Computed values

formula & system & functional & remark & mean O 1s ΔBE (initial state, same atoms, defective minus defect-free) [eV] \\
\hline
low-density amorphous structure of InGaZnO$_4$ at 4.75 grams per cubic centimetre & 10 non-hydroxyl O atoms (those within 4 Å of the defect) at interstitial H (charge +1; as a hydroxyl; nearest metals Ga at 2.2 Å, Zn at 2.3 Å, Zn at 2.4 Å, In at 3.1 Å and Ga at 3.1 Å) & r²SCAN & not checked against measurements; a learned potential made the glass; includes a lasting rearrangement of the glass; without the cell's charged background, about 0.2 eV higher per unit of positive charge & 0.11 \\